According to r²SCAN ΔSCF on r²SCAN+rVV10 geometries, a C atom (in C2H6N; bonded to 3 H and N; one of 2 alike) of the adsorbed product of the step Sn(NMe2)4 → Sn(NMe2)3* + NMe2* on bare TiN(100) (coverage 0.86 per nm²) (remark: not checked against measurements; the product may have lower forms) has a C 1s core-level shift excluding final-state screening (vs. C coordinated to 3 H and one N in Sn(NMe2)4 gas, adsorbate-free substrate work function added) of -0.17 eV.
According to r²SCAN+rVV10, an O atom (bonded to C; O-C 1.14 Å; one of 3 alike) of intact adsorbed Mo(CO)6 on bare Pd(111) slab (at a coverage of 0.95/nm²) (remark: at best metastable, as a reacted form is lower) has a height h above the top non-H atom of the adsorbate-free slab of 4.8 Å.
At the r²SCAN+rVV10 level, a free-standing (111) film of 4 cation layers cut from brookite (Pbca) TiO2 (indexed on a 9.2 × 5.4 × 5.1 Å cell, with 7 H2O taken up on each face per 74 Å² cell) (remark: the same calculation in HSE06 missed its lab check; some molecules are loosely bound and turn easily; sensitive to the arrangement of H; the k-mesh can miss a band edge) shows a depth of the bulk valence band maximum below the average of the two surface vacuum levels of 6.95 eV.
According to rev-vdW-DF2 with HSE06 band edges, H on S's site in galena (PbS) (Fm-3m) (with the pure elements as reservoirs) (remark: not checked against measurements) has a defect formation energy with EF halfway between the VBM and CBM of 2.32 eV and a q minimizing the formation energy E_f(q) at EF = Eg/2 above the VBM of 1 e.
At the CCSD(T)//ωB97X-D3(BJ) level, the protonolysis reaction BH2Br(g) + H2(g) → BH3(g) + HBr(g) (remark: the same calculation in ωB97M-V missed its lab check on activation energies; its basis overbinds saddles with such heavy atoms, so the barrier is probably too low) shows a Δ‡H at 298 K (singlet PES, referenced to separated reactants) of 98.2 kJ/mol.
At the r²SCAN+rVV10//rev-vdW-DF2 level, Si2H6 adsorbed on Si-terminated TaSi2(10-12) precovered with 11.8 Si per nm² (1.53 nm² cell) (remark: the same calculation in rev-vdW-DF2 missed its lab check on clean surfaces) shows a binding energy to the surface (negative if bound) of -0.46 eV.
According to DFT-HSE06, a defect pair of an O vacancy and an In vacancy in cubic diindium trioxide (indium site having 6 oxygen neighbours, mean distance 2.19 Å, excess of spin-up over spin-down worth 2 μB at charge +3 and 1 μB at charge +2) (remark: the same atoms are lower as another defect; such values missed their lab check) has a PL FWHM (0 K, electron capture, initial charge +3) of 0.47 eV.
According to r²SCAN+rVV10, a ferroelectric Pca2_1 HfO2(001) film sandwiched between Ti-terminated TiB2(0001) electrodes under short-circuit conditions (monodomain film of 8 cation layers, abrupt interfaces, TiB2 in the AlB2 structure strained to match it, cubic fluorite as the nonpolar reference, layer 1 at the tail of the polarization vector) (remark: not checked against measurements) has a layer-averaged cation Bader charge (cation layer 1) of 2.20 e, a layer-averaged cation Bader charge (cation layer 2) of 2.65 e, a layer-averaged cation Bader charge (cation layer 3) of 2.66 e, a layer-averaged cation Bader charge (cation layer 4) of 2.66 e, a layer-averaged cation Bader charge (cation layer 5) of 2.66 e and a layer-averaged cation Bader charge (cation layer 6) of 2.65 e.
According to r²SCAN + one-dimensional multiphonon theory with HSE06 coupling, Zn on Ga's site next to a vacancy of N in wurtzite GaN (P63mc) (net spin 1 μB at charge +1 and 0 μB at charge 0) (remark: one charge is never the lowest (negative U); other routes probably dominate; such values missed their lab check badly, and real capture can be far faster) has a direct multiphonon electron capture cross-section at 300 K, charge state +1 of 2.8e-17 cm².
According to DFT-HSE06, a defect pair of an interstitial H atom and a N-for-O substitution in cubic scandium sesquioxide (Ia-3) (lowest-energy structure taken separately for each charge) (remark: the pair may not be bound; the supercell may bias an open shell's anisotropy; not checked against measurements) has a minimum dE_f/dε over defect orientations for biaxial tensile strain in the (001) plane, q = +3, EF at the VBM of -213 meV/%, a biaxial strain coefficient of the defect formation energy ((001) plane, tensile positive), highest value over all orientations, charge state +3, Fermi energy at the valence-band edge of -26 meV/%, a minimum ∂E_form/∂ε over orientations, uniaxial tension along [110] with lateral relaxation, charge state +3, Fermi level at Ev of -100 meV/% and a max ∂E_form/∂ε for [110] uniaxial stress, tension positive, maximum taken over orientations, charge state q = +3, εF = VBM of 19 meV/%.
According to LAK on r²SCAN geometries, an In atom (bonded to 6 O; 3.76 Å from the defect) at an O vacancy (charge 0; the missing O was bonded to 1 Ga and 3 Zn; nearest metals Zn at 1.2 Å, Ga at 1.9 Å, Zn at 2.3 Å, Zn at 2.6 Å and Zn at 3.6 Å) in amorphous InGaZnO_x (In/Ga/Zn molar ratio 2/1/2) (remark: such values missed their lab check, which had only other elements; a learned potential made the glass) has a QCC C_Q for In-115 of 219 MHz.
At the DFT-r2SCAN level, a defect pair of a N-for-O substitution and a Mg-for-Zr substitution in monoclinic zirconium(IV) oxide (lowest-energy structure taken separately for each charge) (remark: the supercell may bias an open shell's anisotropy; not checked against measurements) shows a minimum principal component of the elastic dipole tensor for q = 0 (positive = expansive) of -4.0 eV, a second-largest principal component of the elastic dipole tensor for charge state 0 (positive if the defect expands the lattice) of 0.5 eV and a maximum eigenvalue of the elastic dipole tensor Pij for q = 0 (positive = expansive) of 5.7 eV.
At the r²SCAN with HSE06 band edges level, a Mn-for-Ta substitution in ferroelectric lithium metatantalate (R3c) (remark: less sure for a partly filled d or f shell; a charge may not be stable; the host's gap is unsure; this method missed its lab check) shows a (2+/+) defect level above the top of the valence band of 0.95 eV, a (2+/+) defect level below the bottom of the conduction band of 4.48 eV, a (+/0) defect level above the top of the valence band of 1.15 eV, a (+/0) defect level below the bottom of the conduction band of 4.29 eV, a (0/-) defect level above the top of the valence band of 1.28 eV and a (0/-) defect level below the bottom of the conduction band of 4.16 eV.
According to HSE06-D3(BJ)//r²SCAN+rVV10, the etch step PF3(g) → F (on 1 Al) + PF2 (on 1 Al and 1 O), with the surface's Al-O parted (PF3 breaking its P-F bond) on bare α-Al2O3(0001) (1.37 nm² cell) (remark: not checked against measurements) has an Ea (from the adsorbed state) of 0.42 eV, a transition-state energy relative to the separated reactants of -0.36 eV and a reverse barrier of 1.56 eV.
According to HSE06-D3(BJ)//r²SCAN+rVV10, the etch step *GaF3 + *O + HF(g) + H2O(g) → *GaF3-F + *O-H + H2O(g) (HF splitting its H-F bond over GaF3 and O, with H2O as the proton's relay) on fluorinated β-Ga2O3(010) with 2.9 terminal and 8.7 bridging F per nm² (simulation cell of 1.37 nm²) (remark: not checked against measurements; a barrierless path may exist; a higher saddle may lie on the way; the product is barely a minimum; the saddle covers only a later part of the step; the saddle covers only part of the step; the surface is metastable, as it has a lower form) has a reverse barrier height measured from the adsorbed product state of 0.03 eV.
According to HSE06-D3(BJ)//r²SCAN+rVV10, the etch step (*Ge)2(*GeH)Ge• + Cl2(g) → (*Ge)2(*GeH)GeCl + Cl(g) (the dangling bond taking Cl from Cl2) on Ge(100)-(2×1), with one H on each dimer atom (1.28 nm² cell) (remark: its k-points omit Γ, so the gap may be too wide) has a calculated electronic gap of the starting thin slab model, counting surface states of 1.09 eV, a highest occupied orbital energy of the initial slab on the absolute vacuum scale of -5.11 eV and a lowest unoccupied level of the slab relative to the vacuum level before reaction of -4.02 eV.
According to r²SCAN+rVV10, the band of the symmetric Mo-O stretch of O bonded to three Mo (8 modes per cell) on Mo(110) with a (2×1) half-layer of O in threefold hollows (in-plane cell area of 1.1 nm²) has a d_avg of the bonds involved in the stretching mode of 2.051 Å and a longitudinal Cartesian force constant between the bonded atoms of 8.8 eV/Å².
At the PBEsol ΔSCF on r²SCAN+rVV10 geometries level, an N atom (bonded to N, and to Ta of the surface) of intact adsorbed N2 on clean c-TaN(100) with a distorted structure (at a coverage of 0.65/nm²) (remark: not checked against measurements; the thin slab distorts; the surface is metastable, as it has a lower form; the slab is probably too thin, so it may be 0.4 eV off) shows a N 1s XPS BE shift (ref. N bonded to N in N2 gas, adsorbate-free surface WF added) of -8.27 eV.
According to DFT-r2SCAN, vacancy-mediated migration of Au in cubic platinum dialuminide (Fm-3m) (substituting for Al, as a complex with a vacant Al site) (remark: not checked against measurements; an upper bound; activation energies built on it missed their lab check) has a barrier to long-range 3D migration of 0.93 eV and a highest saddle-point energy for solute jumps, relative to the most stable solute–vacancy pair of 0.67 eV.
At the DD-PBE0 on HSE06 geometries level, a defect pair of a Ti-for-Hf substitution and a F-for-O substitution in zircon-type hafnium(IV) silicate (charge 0, spin 1/2, about Cs symmetry, nucleus: Ti with 7 O at 2.01 to 2.33 Å, part of the defect and with the most spin) (remark: transition-metal guests' couplings missed their lab check; the orbital term is left out, and may be large) shows a ⁴⁷Ti anisotropic hyperfine coupling b (A∥ = a + 2b) of 16.9 MHz.
At the r²SCAN with semicore states level, an O atom (bonded to 2 Ga and 2 Zn at 1.84 to 2.28 Å) in amorphous Ga-Zn-O with Ga:Zn = 1:1 (pristine, quenched model 3) (remark: such values missed their lab check; a learned potential made the glass) shows an electric quadrupole coupling constant C_Q of the O-17 nucleus of -2.47 MHz.
At the DFT-r2SCAN level, a Bi-for-Y substitution in cubic yttrium sesquioxide (Ia-3) (lowest-energy structure taken separately for each charge) (remark: not checked against measurements) shows a lowest principal elastic dipole moment at charge -2 and EF = Ev (positive sign: defect expands the lattice) of 13.6 eV, a middle of the three eigenvalues of the elastic dipole P, charge state q = -2, Fermi level pinned at the VBM, P > 0 for expansion of 15.8 eV and a highest elastic dipole principal value for the defect with charge -2, Fermi level at the top of the valence band (expansion positive) of 16.8 eV.
At the DFT-r2SCAN level, a Ga atom (bonded to 4 O; 3.72 Å from the defect) at an O vacancy holding one H (charge +1; as H on metal; the missing O was bonded to 3 In and 1 Ga; nearest metals In at 2.0 Å, In at 2.1 Å, Ga at 2.1 Å, In at 2.7 Å and Ga at 3.7 Å) in amorphous In-Ga-O with In:Ga = 3:1 (remark: such values missed their lab check; a learned potential made the glass; the sign means little, as η is near 1) shows a ⁷¹Ga quadrupolar coupling constant C_Q of 22.8 MHz and an EFG asymmetry parameter η of 0.94.
At the harmonic transition-state theory on r²SCAN+rVV10//rev-vdW-DF2 level, Co(CH2CHCH2)(CO)3_ad → Co(CH2CHCH2)(CO)2_ad + CO_ad on H-precovered CoSi2(111) (Si-term., 8.1 H_ad/nm²) (in-plane cell area 1.49 nm²) (remark: the same calculation in rev-vdW-DF2 missed its lab check on clean surfaces' barriers; the layer has a lower arrangement that the search missed; any barrier to entering the layer is left out; may be too fast, as any rise to the separated fragments isn't counted) shows a common logarithm of the reaction probability per surface collision from the gas phase at 300 °C, layer blocking not included of 0.0.